Calculated properties

## hydroxylated anatase TiO2(001), with 4.7 terminal OH per nm², surface O atom (bonded to 2 Ti, and to Ti of the adsorbate; 0.8 Å below the adsorbate-free surface's top heavy atom) beside intact adsorbed TiCl4, coverage 0.78 per nm²
PBEsol ΔSCF on r2SCAN+rVV10 geometries results
remark: its lab check passed, but had no case like this; the real surface's full reconstruction is left out; a bond of the surface opens
O 1s BE (vs. E_vac of the adsorbate-free surface, one-point calibration to experiment): 536.28 eV
EB(O 1s) − EB(substrate O 1s): 0.60 eV

## 4H-SiC (11-20), clean, O atom (in C2H5O; bonded to C, and to Si of the surface) of reacted EtOH (split into C2H5O (on Si) and H (on C)), coverage 0.93 per nm²
HSE06 ΔSCF on r2SCAN+rVV10 geometries results
remark: other products may be lower
O 1s BE (vs. E_vac of the adsorbate-free surface, one-point calibration to experiment): 536.43 eV

## hydroxylated wurtzite ZnO(0001), with 5.6 bridging OH per nm², surface O atom (bonded to 2 H and Zn; donating an H bond to O; 0.6 Å above the adsorbate-free surface's top heavy atom) beside intact adsorbed BCl3, coverage 0.92 per nm²
HSE06 ΔSCF on r2SCAN+rVV10 geometries results
remark: its lab check passed, but had no case like this; the slab has an unscreened polarization field; the slab's own field lowers the top's lines by roughly 0.2 eV against the substrate's; at best metastable, as a reacted form is lower; a bond of the surface opens
O 1s BE (vs. E_vac of the adsorbate-free surface, one-point calibration to experiment): 536.13 eV
EB(O 1s) − EB(substrate O 1s): 3.01 eV

## (0001)-oriented α-Al2O3 with its surface hydroxylated to 15.3 bridging OH per nm², O atom (bonded to C and In; accepting an H bond from O; one of 6 alike) of intact adsorbed In(acac)3, coverage 0.73 per nm²
HSE06 ΔSCF on r2SCAN+rVV10 geometries results
remark: its lab check passed, but had no case like this
O 1s BE (vs. E_vac of the adsorbate-free surface, one-point calibration to experiment): 535.80 eV
EB(O 1s) − EB(substrate O 1s): 1.65 eV

## OH-terminated α-cristobalite SiO2(101) bearing 4.9 single Si–OH groups per square nanometer, surface O atom (bonded to H and Si, and to Al of the adsorbate; donating an H bond to O; 0.1 Å below the adsorbate-free surface's top heavy atom) beside intact adsorbed AlI3, coverage 0.61 per nm²
HSE06 ΔSCF on r2SCAN+rVV10 geometries results
remark: its lab check passed, but had no case like this
O 1s BE (vs. E_vac of the adsorbate-free surface, one-point calibration to experiment): 539.87 eV
EB(O 1s) − EB(substrate O 1s): 1.92 eV

## OH/H-terminated Ge(100)-(2×1) (one of each per dimer, all OH on the same side of the dimer row), surface O atom (bonded to Ge, and to Hf of the adsorbate; 0.1 Å above the adsorbate-free surface's top heavy atom) beside reacted Hf(NMe2)4 (turned into C8H26HfN4O (with H2O from the slab, on Ge and O)), coverage 0.78 per nm²
HSE06 ΔSCF on r2SCAN+rVV10 geometries results
remark: its lab check passed, but had no case like this; other products may be lower
O 1s BE (vs. E_vac of the adsorbate-free surface, one-point calibration to experiment): 533.90 eV

## OH-terminated m-ZrO2(001) (7.5 bridging OH nm⁻²), surface O atom (bonded to 2 Zr, and to Zr of the adsorbate; 0.6 Å below the adsorbate-free surface's top heavy atom; one of 2 alike) beside the adsorbed product of the step O-H* + Zr(NEtMe)4 → O-Zr(NEtMe)3* + HNEtMe, coverage 0.93 per nm²
HSE06 ΔSCF on r2SCAN+rVV10 geometries results
remark: its lab check passed, but had no case like this; the product may have lower forms
O 1s BE (vs. E_vac of the adsorbate-free surface, one-point calibration to experiment): 534.67 eV
EB(O 1s) − EB(substrate O 1s): -0.38 eV

## adsorbate-free Cu(111), O atom (bonded to H and C, and to Cu of the surface) of intact adsorbed tBuOH, coverage 1.14 per nm²
r2SCAN ΔSCF on r2SCAN+rVV10 geometries results
remark: its lab check passed, but had no case like this
O 1s BE (vs. EF, one-point calibration to experiment): 532.69 eV

## (010) β-Ga2O3 hydroxylated to 5.8 bridging and 5.8 terminal OH/nm², surface O atom (bonded to H and Ga, and to Ga of the adsorbate; 0.3 Å below the adsorbate-free surface's top heavy atom) beside the adsorbed product of the step O-GaMe2* + H2O → O-GaMe(OH)* + CH4 (earlier: GaMe3 binds at O-H and loses Me as CH4), coverage 0.73 per nm²
PBEsol ΔSCF on r2SCAN+rVV10 geometries results
remark: its lab check passed, but had no case like this; the product may have lower forms
O 1s BE (vs. E_vac of the adsorbate-free surface, one-point calibration to experiment): 537.79 eV
EB(O 1s) − EB(substrate O 1s): 2.02 eV

## W(110), with half a layer of O in threefold hollows (2×1), O atom (in O2Ru; bonded to Ru, and to 2 W of the surface) of reacted RuO4 (split into O2Ru (on W) and 2 × O (on W)), coverage 0.88 per nm²
PBEsol ΔSCF on r2SCAN+rVV10 geometries results
remark: its lab check passed, but had no case like this; other products may be lower
O 1s BE (vs. EF, one-point calibration to experiment): 530.33 eV

## amorphous Al2O3 film with TaN(001) top and bottom electrodes and 4.8 × 10¹⁴ cm⁻² of extra oxygen, O atom (bonded to 3 Al at 1.79 to 1.97 Å; 2.6 Å from the defect's centre; 3.8 Å into the amorphous Al2O3 from the electrode's outer plane) at F on O's site (2.1 Å into the amorphous Al2O3 from the electrode's outer plane) in a stack
PBEsol ΔSCF on r2SCAN geometries results
remark: atoms' shifts narrowly missed their lab check; one small model of the interface; the stack has a lower, rebuilt form; the oxide's binding energies are probably too high
Fermi-level-referenced O 1s binding energy (calibrated with one measured line): 532.04 eV

## TiN(001)/HfO2(010)/TiN(001) heterostructure with HfO2 in the monoclinic phase, added O atom (bonded to 5 Ti at 2.09 to 2.22 Å; 2.3 Å into the electrode from the electrode's outer plane) at interstitial O (2.3 Å into the electrode from the electrode's outer plane) in a stack
r2SCAN ΔSCF results
remark: atoms' shifts narrowly missed their lab check; one small model of the interface; the stack has a lower, rebuilt form; includes a wider rearrangement of the stack; atoms move off their sites
Fermi-level-referenced O 1s binding energy (calibrated with one measured line): 530.97 eV

## amorphous InGaZnO4 bearing 6.9 OH groups per square nanometer, surface O atom (bonded to H and Ga, and to Zn of the adsorbate; donating an H bond to O; level with the adsorbate-free surface's top heavy atom) beside intact adsorbed ZnEt2, coverage 0.43 per nm²
PBEsol ΔSCF on r2SCAN+rVV10 geometries results
remark: its lab check passed, but had no case like this; one small patch, and a learned potential made the glass; the surface is metastable, as it has a lower form
O 1s BE (vs. E_vac of the adsorbate-free surface, one-point calibration to experiment): 536.67 eV
EB(O 1s) − EB(substrate O 1s): 2.03 eV

## bare AlN(10-10), O atom (bonded to H and C; donating an H bond to N) of intact adsorbed hexafluoroacetylacetone (enol), coverage 1.08 per nm²
r2SCAN ΔSCF on r2SCAN+rVV10 geometries results
remark: its lab check passed, but had no case like this; at best metastable, as a reacted form is lower
O 1s BE (vs. E_vac of the adsorbate-free surface, one-point calibration to experiment): 537.17 eV

## amorphous Ta2O5 bearing 4.7 OH groups per square nanometer, surface O atom (bonded to 2 H and Ta; donating an H bond to Cl, donating an H bond to O; 1.1 Å below the adsorbate-free surface's top heavy atom) beside reacted SiMe3Cl (split into C3H9Si (on O) and Cl (with no bond to the surface)), coverage 0.79 per nm²
r2SCAN ΔSCF on r2SCAN+rVV10 geometries results
remark: its lab check passed, but had no case like this; one small patch, and a learned potential made the glass; the surface is metastable, as it has a lower form; other products may be lower
O 1s BE (vs. E_vac of the adsorbate-free surface, one-point calibration to experiment): 537.53 eV
EB(O 1s) − EB(substrate O 1s): 2.30 eV
initial-state contribution to the O 1s core-level shift relative to the substrate peak: 0.77 eV
O 1s XPS shift due to final-state effects, measured from the substrate's own peak: 1.53 eV

## amorphous HfO2 with 6.7 OH per nm², surface O atom (bonded to Hf, and to Zr of the adsorbate; level with the adsorbate-free surface's top heavy atom) beside the adsorbed product of the step O-H* + ZrCl4 → O-ZrCl3* + HCl, coverage 0.84 per nm²
r2SCAN ΔSCF on r2SCAN+rVV10 geometries results
remark: its lab check passed, but had no case like this; one small patch, and a learned potential made the glass; the product may have lower forms
O 1s BE (vs. E_vac of the adsorbate-free surface, one-point calibration to experiment): 534.73 eV
EB(O 1s) − EB(substrate O 1s): 0.39 eV
initial-state contribution to the O 1s core-level shift relative to the substrate peak: 0.21 eV
O 1s XPS shift due to final-state effects, measured from the substrate's own peak: 0.18 eV

## Pt(111) surface with a 1/4 ML (2×2) oxygen overlayer in fcc hollow sites, O atom (in CO; bonded to C) of the adsorbed product of the step Ru(dmbd)(CO)3 → Ru(dmbd)(CO)2* + CO* (dmbd = 2,3-dimethylbutadiene), coverage 0.94 per nm²
PBEsol ΔSCF on r2SCAN+rVV10 geometries results
remark: its lab check passed, but had no case like this; the program warned about the relaxation's electronic state; the product may have lower forms
O 1s BE (vs. EF, one-point calibration to experiment): 532.80 eV

## bare Ta(110), O atom (in OH; bonded to H, and to 3 Ta of the surface; one of 2 alike) of reacted H2O2 (split into 2 × OH (on Ta)), coverage 0.81 per nm²
RPBE ΔSCF on r2SCAN+rVV10 geometries results
remark: other products may be lower
O 1s BE (vs. EF, one-point calibration to experiment): 532.77 eV

## Ir(111) surface with a 1/4 ML (2×2) oxygen overlayer in fcc hollow sites, O atom (bonded to C; one of 2 alike) of intact adsorbed Co(CO)3(NO), coverage 0.98 per nm²
RPBE ΔSCF on r2SCAN+rVV10 geometries results
remark: its lab check passed, but had no case like this; partly dissociated, with a bond stretched by over 18%; at best metastable, as a reacted form is lower
O 1s BE (vs. EF, one-point calibration to experiment): 532.46 eV

## (0001)-oriented hexagonal La2O3 with a hydroxylated surface carrying 10.0 OH sites per nm², surface O atom (bonded to 2 La, and to Zr of the adsorbate; 0.1 Å below the adsorbate-free surface's top heavy atom) beside the adsorbed product of the step O-H* + O-Zr(C5H5)(NMe2)2* → (O)2Zr(C5H5)(NMe2)* + HNMe2 (earlier: ZrCp(NMe2)3 binds at O-H and loses NMe2 as HNMe2), coverage 0.83 per nm²
HSE06 ΔSCF on r2SCAN+rVV10 geometries results
remark: its lab check passed, but had no case like this; one of several forms of this termination; the surface is metastable, as it has a lower form; the product may have lower forms; a little less sure, as it converged slowly
O 1s BE (vs. E_vac of the adsorbate-free surface, one-point calibration to experiment): 532.37 eV

## SnO2(110) (rutile), hydroxylated, with 4.7 terminal OH/nm² and 4.7 bridging OH/nm², O atom (in CHO2; bonded to C, and to Sn of the surface) of the adsorbed product of the step OH* + HCOOH → O2CH* + H2O, coverage 0.78 per nm²
HSE06 ΔSCF on r2SCAN+rVV10 geometries results
remark: its lab check passed, but had no case like this; the product may have lower forms
O 1s BE (vs. E_vac of the adsorbate-free surface, one-point calibration to experiment): 537.41 eV
EB(O 1s) − EB(substrate O 1s): 1.38 eV

## bare Pd(111), O atom (bonded to H and C) of intact adsorbed HCOOH, coverage 0.95 per nm²
RPBE ΔSCF on r2SCAN+rVV10 geometries results
O 1s BE (vs. EF, one-point calibration to experiment): 533.04 eV

## zinc-blende ZnS(110) with mixed molecular and dissociated H2S, one per top Zn, one third as SH and H, O atom (bonded to S and Zn of the surface) of reacted O3 (split into HO2 (with H from the slab, on S) and HOS (with SH from the slab, on Zn)), coverage 0.82 per nm²
PBEsol ΔSCF on r2SCAN+rVV10 geometries results
remark: its lab check passed, but had no case like this; the surface is metastable, as it has a lower form; other products may be lower
O 1s BE (vs. E_vac of the adsorbate-free surface, one-point calibration to experiment): 537.55 eV

## adsorbate-free Rh(111), O atom (bonded to W, and to Rh of the surface) of intact adsorbed WOCl4, coverage 1.01 per nm²
RPBE ΔSCF on r2SCAN+rVV10 geometries results
remark: its lab check passed, but had no case like this; partly dissociated, with a bond stretched by over 18%; at best metastable, as a reacted form is lower
O 1s BE (vs. EF, one-point calibration to experiment): 530.55 eV